Relaxed structures from a DFT study of interstitial H near the interface of amorphous HfO2 on amorphous In2O3

They can include metastable forms and reference structures, such as a clean host or a free molecule. Learned potentials proposed many of the starting structures, and made any amorphous part.

A periodic cell (HHf40In52O158, net moment 1 μB), relaxed in r2SCAN:
251
Lattice="11 0 0 0 11 0 0 0 26.2338" pbc="T T T"
Hf 7.714 8.13 0.228
O 5.832 9.476 0.239
Hf 5.53 5.518 0.308
O 9.524 7.159 0.279
O 10.972 4.564 0.379
O 1.049 0.851 0.549
O 3.841 6.477 0.516
In 1.772 5.695 0.631
In 9.831 0.227 0.665
O 7.729 0.844 0.739
O 2.702 3.685 0.98
O 2.78 9.707 1.097
In 5.72 0.355 1.382
In 0.737 2.908 1.389
In 4.295 8.314 1.416
O 3.774 1.291 1.584
O 6.434 7.207 1.604
O 8.652 9.337 1.666
O 9.87 2.005 1.901
In 10.716 8.345 1.899
In 7.907 2.927 2.034
O 5.575 4.626 2.075
O 1.517 7.292 2.071
In 2.104 0.179 2.441
O 6.1 2.035 2.618
In 4.189 3.097 2.675
O 0.987 4.787 2.856
O 8.252 4.837 2.877
O 0.17 10.224 3.019
O 5.586 10.196 3.213
O 1.333 1.984 3.274
In 7.465 9.255 3.339
In 6.484 5.977 3.426
O 4.248 7.531 3.395
In 10.12 5.372 3.569
In 2.355 6.492 3.783
O 10.085 7.5 3.766
In 10.246 1.514 3.94
O 8.22 2.145 4.113
O 3.5 4.552 4.135
O 7.176 7.614 4.459
O 2.635 10.616 4.492
In 6.313 1.018 4.574
O 4.329 2.044 4.637
In 1.594 3.638 4.613
O 10.451 3.493 4.828
In 4.195 9.101 4.828
O 7.887 10.546 4.9
In 0.738 9.619 4.992
O 2.208 8.107 5.259
O 6.392 5.05 5.399
O 1.315 5.629 5.534
In 8.248 3.639 5.599
O 9.184 5.532 5.599
In 8.951 7.562 5.643
O 10.679 0.522 5.693
In 4.768 3.759 5.81
In 3.176 0.914 6.132
O 5.057 10.721 6.147
O 6.653 2.425 6.255
O 1.819 2.626 6.432
O 10.335 8.956 6.469
O 4.572 7.955 6.625
In 8.945 10.597 6.661
In 10.77 4.945 6.866
In 2.605 6.798 6.969
In 5.986 6.395 7.122
O 7.543 7.963 7.14
O 4.137 5.244 7.22
In 0.296 1.659 7.517
O 4.184 2.376 7.471
O 9.63 3.195 7.497
O 1.859 10.977 7.631
In 5.67 9.41 7.838
In 5.989 1.449 7.949
O 1.488 5.079 8.134
O 7.374 10.816 8.095
O 9.923 6.376 8.207
O 10.08 0.182 8.397
In 2.916 3.677 8.494
O 1.601 7.772 8.507
In 0.391 9.431 8.53
O 7.258 5.205 8.611
O 4.687 0.016 9.062
In 8.201 7.263 9.054
O 5.935 7.736 9.076
O 1.453 2.239 9.354
In 8.772 3.696 9.415
In 2.664 0.464 9.627
In 0.522 6.227 9.562
O 6.595 2.438 9.684
O 9.598 8.865 9.664
In 8.619 10.875 9.987
O 4.022 4.248 10.124
In 6.025 4.513 10.177
O 10.456 4.549 10.296
O 1.329 10.084 10.422
O 9.33 1.919 10.638
In 5.55 0.927 10.938
O 6.657 10.112 10.901
In 0.359 2.838 11.13
O 3.538 7.518 11.081
In 5.631 8.114 11.109
O 7.871 7.393 11.169
O 3.57 1.287 11.389
O 7.78 4.349 11.397
O 0.525 7.096 11.443
O 5.66 5.999 11.669
O 1.778 4.417 11.826
In 3.598 5.485 11.809
In 9.696 8.263 11.768
In 1.996 8.677 11.77
O 9.072 10.311 12.008
In 8.31 2.66 12.48
O 6.731 1.294 12.574
O 0.929 1.526 12.808
In 7.503 6.004 12.771
In 0.147 5.463 12.854
O 10.242 3.621 12.98
In 2.978 2.448 13.069
O 4.449 3.916 13.245
O 5.868 8.714 13.168
In 7.23 10.322 13.167
O 0.22 8.987 13.255
O 9.425 6.782 13.368
In 10.457 10.925 13.399
O 3.152 9.075 13.497
H 2.721 7.148 13.706
O 3.39 6.446 13.822
O 9.245 1.52 14.053
O 7.309 3.556 14.313
O 1.64 3.816 14.384
O 3.668 1.085 14.608
Hf 0.139 2.572 14.646
O 6.249 6.145 14.552
O 8.829 9.365 14.6
O 0.679 6.326 14.745
Hf 4.665 8.138 14.707
In 2.296 10.449 14.765
Hf 5.481 4.181 14.924
Hf 10.456 8.001 15.081
O 6.912 0.308 15.155
O 0.514 0.468 15.195
Hf 2.345 5.429 15.565
Hf 7.997 2.119 15.672
O 9.724 3.532 15.739
O 1.264 8.772 15.658
O 6.35 8.482 15.802
O 3.647 3.902 15.991
O 3.95 9.71 15.993
Hf 4.958 0.598 16.178
O 9.096 6.424 16.184
O 5.946 2.523 16.308
O 3.444 7.095 16.271
Hf 7.133 6.798 16.526
Hf 8.082 9.967 16.46
O 9.175 0.722 16.616
O 0.948 2.382 16.651
O 5.804 5.235 16.777
O 10.016 9.154 16.855
Hf 9.395 4.684 17.315
Hf 2.315 8.45 17.331
Hf 0.136 0.723 17.426
O 1.707 5.009 17.381
O 6.273 10.681 17.491
O 3.671 1.109 17.618
O 8.09 3.142 17.55
Hf 2.615 3.06 17.682
O 7.81 8.291 17.8
O 1.531 10.329 17.861
Hf 6.316 3.895 18.109
O 0.718 7.428 18.102
O 7.689 5.556 18.317
O 4.45 3.355 18.587
O 10.62 4.422 18.806
Hf 9.975 8.566 18.841
O 8.536 10.294 18.811
O 10.103 1.523 19.041
O 1.529 1.602 18.985
O 3.212 8.982 19.146
Hf 6.6 9.624 19.125
Hf 2.952 0.08 19.378
Hf 1.228 5.787 19.381
O 5.843 7.787 19.37
O 2.157 3.844 19.624
O 3.167 6.228 19.565
O 9.077 7.168 19.919
O 4.981 10.649 19.93
Hf 0.258 2.884 20.138
O 6.145 4.431 20.14
O 10.549 9.876 20.247
Hf 7.159 6.374 20.255
Hf 8.964 0.55 20.42
Hf 4.038 7.633 20.511
O 7.22 1.761 20.57
Hf 4.116 3.602 20.552
O 0.513 7.397 20.616
O 3.689 1.641 20.793
O 7.222 10.2 21.045
O 0.32 4.875 21.18
O 1.97 10.684 21.21
O 9.602 2.44 21.34
O 8.461 5.088 21.299
Hf 5.655 0.72 21.549
O 5.488 6.635 21.53
Hf 0.874 9.052 21.744
Hf 7.473 3.442 21.837
Hf 9.925 6.488 21.849
O 1.116 2.422 21.983
O 3.223 4.685 21.972
O 7.816 7.55 21.998
O 2.794 8.01 22.049
O 5.397 2.792 22.163
O 9.346 0.078 22.366
O 10.027 8.486 22.636
O 4.274 10.88 22.727
Hf 2.504 1.025 22.814
Hf 8.062 9.521 22.886
Hf 1.343 4.405 23.02
O 6.479 4.75 23.186
O 0.664 6.422 23.192
Hf 10.251 1.736 23.29
Hf 6.515 6.77 23.403
O 6.801 0.279 23.494
O 8.236 2.728 23.511
Hf 4.458 4.371 23.622
O 6.168 8.799 23.628
O 0.84 0.545 23.811
O 3.005 2.794 23.802
O 1.168 8.993 23.827
O 9.219 6.249 23.894
O 10.772 3.612 23.988
O 4.598 6.401 24.017
Hf 2.635 7.273 24.033
O 2.524 5.196 24.484
Hf 5.041 10.27 24.545
Hf 10.476 7.846 24.698
O 8.579 8.977 24.793
O 3.158 0.418 24.856
O 3.526 8.895 24.917
O 9.384 1.068 25.02
Hf 7.454 1.728 25.109
In 9.395 4.7 25.299
O 6.926 6.518 25.426
O 4.98 3.873 25.516
Hf 1.78 10.096 25.542
O 5.496 1.116 25.561
O 1.266 7.312 25.602
In 3.544 2.237 25.872
O 7.854 3.542 26.152
O 10.881 9.489 26.228

A periodic cell (HHf40In52O158, net moment 1 μB), relaxed in r2SCAN:
251
Lattice="11 0 0 0 11 0 0 0 26.2338" pbc="T T T"
O 10.881 9.493 0.01
Hf 7.717 8.142 0.213
Hf 5.576 5.489 0.327
O 9.525 7.152 0.263
O 5.838 9.472 0.256
O 10.992 4.577 0.402
O 3.889 6.458 0.526
In 9.838 0.238 0.63
O 1.065 0.836 0.568
In 1.806 5.701 0.57
O 7.733 0.873 0.743
O 2.721 3.683 0.991
O 2.792 9.678 1.114
In 5.73 0.346 1.39
In 0.762 2.916 1.416
In 4.319 8.296 1.419
O 3.781 1.275 1.593
O 6.496 7.189 1.64
O 8.663 9.337 1.669
O 9.903 1.989 1.89
In 10.72 8.324 1.898
In 7.927 2.869 2.041
O 5.577 4.609 2.104
O 1.508 7.247 2.075
In 2.122 0.151 2.451
O 6.099 2.02 2.639
In 4.187 3.07 2.698
O 1.01 4.751 2.891
O 8.255 4.731 3.012
O 0.196 10.185 3.061
O 5.622 10.164 3.222
O 1.369 1.952 3.287
In 7.485 9.177 3.338
O 4.252 7.499 3.394
In 6.499 5.934 3.452
In 10.15 5.335 3.614
O 10.036 7.458 3.748
In 2.356 6.436 3.783
In 10.284 1.425 3.915
O 8.243 1.995 4.089
O 3.497 4.508 4.174
O 7.164 7.569 4.502
O 2.671 10.553 4.5
In 6.332 0.944 4.568
O 4.34 1.99 4.648
In 1.571 3.601 4.66
O 10.426 3.416 4.762
In 4.226 9.039 4.853
O 7.889 10.431 4.94
In 0.782 9.577 5.031
O 2.233 8.039 5.275
O 6.409 4.996 5.411
In 8.289 3.57 5.515
O 1.262 5.584 5.555
O 10.708 0.46 5.69
O 9.219 5.48 5.663
In 8.957 7.51 5.66
In 4.79 3.703 5.818
In 3.193 0.858 6.137
O 6.681 2.373 6.224
O 5.087 10.673 6.165
O 1.826 2.541 6.432
O 10.361 8.889 6.471
O 4.611 7.898 6.639
In 8.986 10.543 6.666
In 10.749 4.922 7.003
In 2.615 6.719 6.984
In 6.013 6.323 7.148
O 4.171 5.184 7.234
O 7.572 7.881 7.185
O 9.618 3.087 7.412
In 0.324 1.578 7.53
O 4.201 2.324 7.47
O 1.876 10.88 7.613
In 5.992 1.352 7.884
In 5.717 9.313 7.88
O 1.562 5.005 8.117
O 7.396 10.752 8.078
O 10.071 6.461 8.272
O 10.117 0.1 8.397
In 2.965 3.602 8.55
O 7.274 5.131 8.59
O 1.689 7.688 8.563
In 0.372 9.268 8.583
O 4.7 10.932 9.018
In 8.266 7.156 9.082
O 5.941 7.625 9.113
In 8.682 3.473 9.326
O 1.503 2.151 9.358
In 2.654 0.326 9.61
O 6.62 2.366 9.611
In 0.688 6.058 9.685
O 9.548 8.857 9.681
O 10.439 4.348 9.941
In 8.614 10.798 9.992
O 4.04 4.192 10.188
In 6.031 4.478 10.186
O 1.346 9.959 10.454
O 9.326 1.796 10.627
O 6.678 9.989 10.85
In 5.577 0.795 10.873
In 0.352 2.892 11.074
O 7.919 7.29 11.18
O 3.582 7.429 11.238
In 5.687 7.99 11.172
O 3.6 1.127 11.336
O 7.837 4.256 11.29
O 0.418 7.156 11.399
O 1.658 4.731 11.499
O 5.735 5.884 11.752
In 9.676 8.275 11.805
In 1.988 8.565 11.878
In 3.642 5.425 11.964
O 9.038 10.294 12.06
In 8.282 2.58 12.42
O 6.728 1.186 12.507
O 0.967 1.61 12.729
In 7.686 5.849 12.743
O 10.234 3.696 12.861
In 0.235 5.526 12.934
In 3.049 2.241 13.03
O 4.445 3.717 13.118
O 5.844 8.662 13.199
In 7.198 10.254 13.225
In 10.516 0.014 13.296
O 0.195 9.049 13.292
O 9.514 6.8 13.405
H 1.923 6.885 13.494
O 3.145 9.122 13.54
O 9.281 1.579 14.007
O 7.207 3.495 14.151
O 1.607 3.962 14.215
O 4.061 6.085 14.21
O 3.657 1.037 14.607
Hf 0.13 2.681 14.595
O 6.776 6.017 14.599
Hf 4.529 8.123 14.725
O 8.72 9.3 14.683
Hf 5.413 4.344 14.799
O 0.717 6.4 14.836
In 2.25 10.454 14.829
O 6.897 0.373 15.148
O 0.507 0.57 15.125
Hf 10.418 8.07 15.136
Hf 2.461 5.507 15.532
Hf 7.945 2.231 15.603
O 9.69 3.666 15.638
O 1.198 8.846 15.705
O 3.601 3.864 15.933
O 6.166 8.44 15.856
O 3.863 9.779 16.086
Hf 4.931 0.649 16.194
O 5.911 2.626 16.256
O 9.238 6.569 16.282
O 3.33 7.21 16.326
Hf 7.153 6.854 16.452
Hf 8.079 10.101 16.486
O 9.142 0.856 16.585
O 0.898 2.473 16.599
O 5.7 5.378 16.711
O 10.05 9.399 16.891
Hf 9.407 4.766 17.28
Hf 0.091 0.79 17.391
O 1.764 5.079 17.376
Hf 2.263 8.544 17.381
O 8.049 3.259 17.46
O 6.25 10.739 17.482
O 3.67 1.191 17.633
Hf 2.577 3.137 17.655
O 7.844 8.394 17.762
O 1.525 10.441 17.86
Hf 6.25 4.006 18
O 0.659 7.507 18.136
O 7.657 5.634 18.247
O 4.407 3.464 18.557
O 10.62 4.47 18.782
Hf 9.912 8.634 18.801
O 8.486 10.4 18.813
O 10.086 1.571 19.037
O 1.501 1.69 18.951
Hf 6.577 9.684 19.12
O 3.164 9.055 19.197
Hf 2.927 0.165 19.369
Hf 1.216 5.843 19.373
O 5.843 7.846 19.366
O 2.136 3.906 19.641
O 3.155 6.283 19.579
O 9.069 7.199 19.9
O 4.965 10.717 19.914
Hf 0.243 2.941 20.131
O 6.146 4.473 20.086
Hf 7.153 6.408 20.214
O 10.507 9.899 20.241
Hf 8.949 0.604 20.426
Hf 4.101 3.675 20.527
Hf 4.036 7.688 20.509
O 7.211 1.797 20.59
O 0.525 7.417 20.661
O 3.677 1.709 20.778
O 7.194 10.239 21.055
O 0.292 4.913 21.186
O 1.935 10.757 21.207
O 9.588 2.49 21.341
O 8.439 5.135 21.289
Hf 5.631 0.775 21.535
O 5.489 6.661 21.508
Hf 0.857 9.101 21.727
Hf 7.458 3.489 21.827
Hf 9.911 6.532 21.837
O 1.097 2.47 21.991
O 3.204 4.722 21.985
O 7.811 7.594 21.991
O 2.798 8.069 22.049
O 5.381 2.851 22.149
O 9.336 0.119 22.371
O 10.023 8.524 22.638
O 4.264 10.927 22.73
Hf 2.478 1.063 22.82
Hf 8.055 9.556 22.88
Hf 1.326 4.444 23.022
O 6.47 4.781 23.196
O 0.654 6.455 23.216
Hf 10.239 1.784 23.284
Hf 6.501 6.8 23.378
O 6.793 0.317 23.513
O 8.215 2.767 23.509
Hf 4.45 4.397 23.618
O 6.168 8.83 23.636
O 0.821 0.595 23.821
O 3.002 2.819 23.815
O 1.166 9.036 23.818
O 9.213 6.28 23.892
O 10.759 3.653 24.003
O 4.575 6.433 23.973
Hf 2.636 7.309 24.008
O 2.508 5.226 24.51
Hf 5.038 10.302 24.535
Hf 10.481 7.869 24.683
O 8.588 9.01 24.797
O 3.147 0.427 24.867
O 3.536 8.911 24.914
O 9.369 1.115 25.019
Hf 7.443 1.765 25.101
In 9.404 4.749 25.326
O 6.901 6.552 25.419
O 4.988 3.882 25.511
O 5.494 1.127 25.581
O 1.288 7.375 25.607
Hf 1.79 10.086 25.558
In 3.549 2.241 25.877
O 7.846 3.592 26.181

A periodic cell (HHf40In52O158, charge +1), relaxed in r2SCAN:
251
Lattice="11 0 0 0 11 0 0 0 26.2338" pbc="T T T"
Hf 7.714 8.146 0.188
O 5.829 9.483 0.246
Hf 5.587 5.475 0.292
O 9.519 7.164 0.256
O 10.957 4.586 0.396
In 1.802 5.682 0.51
O 3.892 6.438 0.512
In 9.818 0.242 0.64
O 1.04 0.841 0.569
O 7.707 0.9 0.746
O 2.69 3.68 0.985
O 2.77 9.672 1.113
In 5.701 0.357 1.381
In 0.728 2.916 1.4
In 4.305 8.292 1.357
O 3.754 1.282 1.587
O 6.489 7.195 1.602
O 8.662 9.376 1.624
O 9.876 2.004 1.909
In 10.73 8.328 1.855
In 7.891 2.876 2.019
O 1.498 7.208 2.04
O 5.579 4.612 2.08
In 2.098 0.155 2.442
O 6.075 2.023 2.644
In 4.183 3.081 2.67
O 0.949 4.717 2.887
O 0.198 10.159 3.045
O 8.172 4.701 3.149
O 5.605 10.181 3.213
O 1.318 1.946 3.293
In 7.489 9.236 3.286
In 6.312 6.043 3.438
O 4.295 7.465 3.363
In 10.116 5.37 3.569
In 2.365 6.43 3.73
O 9.983 7.473 3.682
In 10.253 1.476 3.952
O 8.22 2.004 4.077
O 3.488 4.529 4.129
O 7.096 7.648 4.459
O 2.673 10.567 4.492
In 6.317 0.956 4.578
O 4.32 2.022 4.637
In 1.578 3.593 4.621
In 4.248 9.051 4.814
O 10.398 3.467 4.871
O 7.907 10.447 4.918
In 0.784 9.587 5.009
O 2.251 8.047 5.207
In 8.132 3.738 5.29
O 6.321 5.088 5.391
O 1.29 5.602 5.505
In 8.887 7.578 5.572
O 10.714 0.478 5.701
O 9.19 5.557 5.656
In 4.758 3.722 5.812
In 3.209 0.878 6.118
O 5.101 10.688 6.115
O 6.672 2.457 6.202
O 1.841 2.572 6.417
O 10.348 8.877 6.443
O 4.6 7.922 6.635
In 8.991 10.565 6.653
In 10.775 4.858 6.832
In 2.62 6.731 6.907
O 4.128 5.202 7.21
In 5.98 6.344 7.199
O 7.574 7.924 7.166
O 4.206 2.336 7.478
In 0.338 1.619 7.553
O 1.884 10.908 7.592
O 9.823 3.148 7.654
In 5.735 9.367 7.839
In 6.05 1.451 7.917
O 1.51 5.027 8.097
O 7.421 10.809 8.068
O 10.127 0.106 8.397
O 1.59 7.716 8.417
In 2.959 3.651 8.533
O 9.832 6.021 8.458
In 0.418 9.39 8.526
O 7.214 5.17 8.61
O 4.734 10.932 8.975
In 8.204 7.248 9.087
O 5.964 7.688 9.109
O 1.541 2.163 9.369
In 9.046 4.005 9.41
In 2.725 0.358 9.557
In 0.634 6.208 9.555
O 6.5 2.307 9.735
O 9.659 8.786 9.658
In 8.666 10.845 9.997
O 4.05 4.312 10.124
In 6.076 4.368 10.198
O 1.417 9.968 10.39
O 10.748 4.57 10.522
O 9.434 1.869 10.611
O 6.733 9.963 10.832
In 5.589 0.738 10.889
In 0.42 2.709 11.154
O 7.994 7.308 11.219
O 3.635 7.374 11.247
In 5.734 7.96 11.185
O 3.608 1.039 11.344
O 7.945 4.276 11.252
O 0.646 7.061 11.439
O 5.831 5.853 11.74
In 9.806 8.222 11.786
In 2.085 8.603 11.79
O 2.011 4.129 12.032
In 3.756 5.377 11.992
O 9.091 10.255 12.019
In 8.326 2.554 12.385
O 6.787 1.156 12.494
In 0.306 5.356 12.82
In 7.769 5.824 12.752
O 0.994 1.518 12.86
In 3.076 2.308 12.92
O 10.225 3.575 12.942
O 4.615 3.652 13.104
O 5.798 8.706 13.188
In 7.233 10.232 13.192
O 0.21 9.037 13.263
O 9.641 6.711 13.404
In 10.482 10.973 13.364
O 3.023 8.951 13.605
O 9.234 1.51 14.038
O 7.261 3.49 14.135
O 4.069 6.057 14.201
H 1.651 7.547 14.245
O 1.136 6.732 14.415
O 3.622 1.059 14.549
O 1.233 4.223 14.563
O 6.822 6.015 14.585
Hf 0.065 2.634 14.663
Hf 4.548 8.1 14.745
O 8.749 9.277 14.656
Hf 5.47 4.316 14.781
In 2.24 10.474 14.796
O 6.87 0.322 15.136
Hf 10.379 8.073 15.121
O 0.466 0.511 15.21
Hf 7.918 2.194 15.61
Hf 2.516 5.467 15.574
O 9.604 3.578 15.695
O 1.161 8.857 15.716
O 6.205 8.423 15.848
O 3.591 3.817 15.889
O 3.876 9.787 16.019
Hf 4.907 0.644 16.149
O 5.896 2.623 16.216
O 9.308 6.524 16.254
O 3.339 7.233 16.333
Hf 7.183 6.828 16.442
Hf 8.04 10.075 16.491
O 9.101 0.817 16.606
O 0.862 2.438 16.651
O 5.702 5.382 16.695
O 10.019 9.366 16.882
Hf 9.377 4.711 17.312
Hf 0.062 0.741 17.412
O 1.784 5.074 17.398
Hf 2.235 8.534 17.389
O 8.002 3.21 17.512
O 6.218 10.723 17.471
O 3.643 1.171 17.604
Hf 2.551 3.091 17.666
O 7.843 8.359 17.763
O 1.512 10.413 17.884
Hf 6.224 4.001 17.997
O 0.654 7.483 18.129
O 7.66 5.62 18.231
O 4.388 3.442 18.545
O 10.617 4.446 18.785
Hf 9.898 8.611 18.798
O 8.462 10.378 18.809
O 10.065 1.561 19.046
O 1.491 1.659 18.973
Hf 6.55 9.68 19.119
O 3.167 9.032 19.188
Hf 2.919 0.148 19.372
Hf 1.215 5.821 19.378
O 5.835 7.837 19.367
O 2.12 3.878 19.643
O 3.159 6.241 19.596
O 9.069 7.172 19.895
O 4.95 10.719 19.908
Hf 0.229 2.918 20.139
O 6.129 4.474 20.069
Hf 7.145 6.401 20.206
O 10.493 9.886 20.228
Hf 8.924 0.597 20.423
Hf 4.085 3.678 20.518
Hf 4.028 7.666 20.506
O 7.196 1.795 20.593
O 0.523 7.402 20.651
O 3.67 1.706 20.775
O 7.173 10.239 21.051
O 0.282 4.898 21.187
O 1.928 10.744 21.203
O 9.569 2.482 21.349
O 8.424 5.127 21.285
Hf 5.611 0.78 21.527
O 5.481 6.641 21.503
Hf 0.846 9.089 21.713
Hf 7.45 3.482 21.83
Hf 9.905 6.518 21.829
O 1.08 2.452 21.995
O 3.188 4.715 21.986
O 7.797 7.592 21.974
O 2.794 8.06 22.042
O 5.367 2.856 22.144
O 9.324 0.111 22.366
O 10.014 8.514 22.622
O 4.253 10.922 22.725
Hf 2.463 1.052 22.818
Hf 8.043 9.549 22.867
Hf 1.316 4.432 23.021
O 6.464 4.773 23.202
O 0.648 6.447 23.212
Hf 10.226 1.77 23.288
Hf 6.492 6.796 23.363
O 6.783 0.32 23.516
O 8.21 2.78 23.521
Hf 4.444 4.387 23.607
O 6.16 8.826 23.631
O 0.808 0.584 23.828
O 2.983 2.814 23.809
O 1.162 9.032 23.8
O 9.205 6.275 23.878
O 10.754 3.639 24.005
O 4.568 6.422 23.969
Hf 2.631 7.306 23.995
O 2.493 5.223 24.514
Hf 5.029 10.301 24.526
Hf 10.474 7.866 24.664
O 8.585 9.008 24.777
O 3.133 0.419 24.862
O 3.53 8.901 24.918
O 9.349 1.113 25.025
Hf 7.421 1.761 25.093
In 9.383 4.733 25.295
O 6.907 6.552 25.397
O 4.968 3.867 25.502
Hf 1.774 10.079 25.543
O 5.472 1.128 25.575
O 1.282 7.387 25.595
In 3.52 2.238 25.866
O 7.81 3.618 26.185
O 10.87 9.502 26.222

A periodic cell (HHf40In52O158, net moment 1 μB), relaxed in r2SCAN:
251
Lattice="11 0 0 0 11 0 0 0 26.2338" pbc="T T T"
O 10.878 9.491 0
O 9.517 7.14 0.248
Hf 7.711 8.143 0.213
O 5.839 9.473 0.231
Hf 5.549 5.506 0.315
O 10.987 4.582 0.41
O 3.866 6.48 0.515
In 9.834 0.236 0.625
O 1.066 0.835 0.552
In 1.793 5.713 0.618
O 7.733 0.865 0.73
O 2.719 3.69 0.979
O 2.795 9.687 1.098
In 5.731 0.35 1.377
In 0.766 2.912 1.401
In 4.322 8.309 1.43
O 3.784 1.282 1.578
O 6.477 7.201 1.625
O 8.668 9.335 1.655
O 9.905 1.993 1.871
In 10.725 8.344 1.901
In 7.932 2.883 2.034
O 5.569 4.621 2.083
O 1.517 7.281 2.093
In 2.129 0.157 2.442
O 6.104 2.03 2.616
In 4.19 3.078 2.689
O 1.028 4.777 2.882
O 8.251 4.752 2.99
O 0.194 10.205 3.059
O 5.621 10.158 3.191
O 1.374 1.963 3.273
In 7.49 9.19 3.33
In 6.483 5.947 3.438
O 4.262 7.488 3.394
In 10.15 5.338 3.589
O 10.029 7.459 3.726
In 2.362 6.451 3.802
In 10.288 1.424 3.899
O 8.253 2.011 4.07
O 3.508 4.513 4.171
In 6.347 0.956 4.545
O 7.153 7.582 4.493
O 2.691 10.556 4.472
O 4.356 1.995 4.63
In 1.582 3.608 4.65
O 10.436 3.428 4.738
In 4.24 9.04 4.841
O 7.906 10.445 4.923
In 0.805 9.6 5.035
O 2.245 8.052 5.299
O 6.419 5.001 5.391
In 8.309 3.584 5.505
O 1.296 5.587 5.571
In 8.962 7.527 5.623
O 10.719 0.473 5.684
O 9.237 5.496 5.665
In 4.8 3.707 5.808
In 3.213 0.863 6.107
O 5.117 10.676 6.135
O 6.698 2.39 6.2
O 1.847 2.556 6.432
O 10.377 8.885 6.472
O 4.63 7.89 6.623
In 9.002 10.552 6.656
In 10.78 4.938 6.994
In 2.639 6.724 7.007
In 6.037 6.32 7.107
O 7.591 7.882 7.179
O 4.197 5.174 7.257
O 9.655 3.105 7.419
In 0.34 1.579 7.521
O 4.224 2.31 7.46
O 1.895 10.87 7.563
In 6.029 1.346 7.843
In 5.75 9.311 7.833
O 1.576 5.008 8.144
O 7.429 10.749 8.089
O 10.131 6.464 8.299
O 10.149 0.083 8.394
In 2.973 3.587 8.521
In 0.372 9.226 8.543
O 7.311 5.145 8.58
O 1.75 7.679 8.637
In 8.31 7.138 9.047
O 4.737 10.917 8.979
O 5.93 7.621 9.093
In 8.711 3.483 9.324
O 1.521 2.143 9.365
In 2.685 0.314 9.534
O 6.634 2.386 9.575
In 0.71 6.04 9.732
O 9.561 8.836 9.708
O 10.448 4.35 10.024
In 8.678 10.803 9.993
In 6.03 4.492 10.131
O 4.042 4.138 10.203
O 1.318 10.007 10.384
O 9.328 1.804 10.632
In 5.614 0.816 10.794
O 6.704 9.998 10.864
In 0.36 2.839 11.099
In 5.864 8.003 11.118
O 7.928 7.224 11.168
O 3.632 0.998 11.311
O 7.792 4.254 11.306
O 3.551 7.525 11.426
O 1.671 4.788 11.533
O 0.429 7.167 11.461
O 5.681 5.909 11.714
In 9.636 8.256 11.825
In 1.801 8.728 11.893
In 3.656 5.299 11.997
O 8.998 10.277 12.088
H 3.818 7.814 12.319
In 8.274 2.578 12.41
O 6.679 1.224 12.495
O 1.043 1.672 12.787
In 7.647 5.802 12.775
O 10.214 3.684 12.872
In 3.111 2.116 12.969
In 0.211 5.515 12.964
O 4.439 3.648 13.16
O 5.769 8.648 13.165
In 7.092 10.279 13.185
O 0.171 9.03 13.337
O 9.463 6.786 13.429
O 3.081 8.997 13.553
In 10.2 10.828 13.676
O 9.246 1.615 14.028
O 7.205 3.527 14.182
O 3.954 6.096 14.156
O 1.53 4.057 14.269
O 3.665 0.966 14.596
Hf 0.156 2.668 14.564
O 6.663 6.05 14.595
O 8.772 9.375 14.658
Hf 5.383 4.324 14.834
O 0.766 6.478 14.77
Hf 4.535 8.107 14.8
In 2.236 10.418 14.817
O 6.886 0.358 15.141
O 0.505 0.55 15.162
Hf 10.443 7.989 15.178
Hf 2.415 5.522 15.533
Hf 7.94 2.229 15.619
O 9.688 3.628 15.664
O 1.197 8.85 15.746
O 6.239 8.465 15.824
O 3.581 3.873 15.938
O 3.874 9.75 16.073
Hf 4.926 0.643 16.204
O 5.892 2.615 16.256
O 9.202 6.522 16.268
O 3.36 7.203 16.358
Hf 7.147 6.832 16.479
Hf 8.052 10.072 16.505
O 9.141 0.817 16.571
O 0.916 2.464 16.588
O 5.692 5.361 16.733
O 10.009 9.316 16.888
Hf 9.395 4.726 17.294
Hf 0.103 0.803 17.407
O 1.734 5.079 17.382
Hf 2.259 8.53 17.415
O 8.035 3.224 17.487
O 6.237 10.727 17.486
O 3.649 1.174 17.624
Hf 2.567 3.147 17.657
O 7.811 8.365 17.782
O 1.5 10.424 17.891
Hf 6.243 3.988 18.027
O 0.648 7.491 18.128
O 7.651 5.612 18.257
O 4.402 3.435 18.562
O 10.61 4.454 18.79
Hf 9.912 8.624 18.824
O 8.478 10.385 18.8
O 10.075 1.574 19.031
O 1.493 1.692 18.951
Hf 6.562 9.677 19.137
O 3.17 9.061 19.209
Hf 2.922 0.165 19.386
Hf 1.203 5.835 19.381
O 5.825 7.842 19.374
O 2.133 3.907 19.642
O 3.135 6.303 19.558
O 9.059 7.189 19.9
O 4.963 10.727 19.916
Hf 0.237 2.936 20.142
O 6.129 4.47 20.091
Hf 7.142 6.405 20.225
O 10.493 9.907 20.249
Hf 8.943 0.598 20.422
Hf 4.092 3.658 20.536
Hf 4.023 7.678 20.525
O 7.204 1.794 20.58
O 0.506 7.426 20.649
O 3.656 1.7 20.79
O 7.196 10.234 21.049
O 0.287 4.913 21.184
O 1.922 10.751 21.207
O 9.582 2.483 21.336
O 8.433 5.127 21.282
O 5.479 6.656 21.514
Hf 5.635 0.768 21.551
Hf 0.849 9.098 21.74
Hf 7.453 3.481 21.827
Hf 9.9 6.526 21.842
O 1.092 2.469 21.992
O 3.201 4.726 21.973
O 7.803 7.588 21.983
O 5.376 2.839 22.148
O 2.78 8.057 22.055
O 9.327 0.119 22.367
O 10.013 8.522 22.636
O 4.253 10.912 22.719
Hf 2.477 1.061 22.821
Hf 8.051 9.554 22.882
Hf 1.32 4.442 23.027
O 6.463 4.778 23.182
O 0.64 6.451 23.214
Hf 10.232 1.782 23.285
Hf 6.507 6.795 23.387
O 6.781 0.313 23.491
O 8.21 2.756 23.499
Hf 4.443 4.401 23.616
O 6.162 8.826 23.621
O 0.815 0.588 23.813
O 2.996 2.822 23.806
O 1.157 9.028 23.824
O 9.193 6.278 23.88
O 10.75 3.655 24.003
O 4.581 6.433 23.986
Hf 2.629 7.303 24.025
O 2.511 5.224 24.494
Hf 5.034 10.294 24.532
Hf 10.475 7.867 24.686
O 8.579 9.008 24.792
O 3.145 0.433 24.855
O 3.527 8.915 24.904
O 9.364 1.105 25.009
Hf 7.441 1.771 25.105
In 9.402 4.769 25.339
O 6.904 6.544 25.418
O 4.988 3.885 25.502
O 5.493 1.128 25.564
O 1.275 7.355 25.609
Hf 1.787 10.096 25.555
In 3.551 2.246 25.871
O 7.855 3.583 26.167
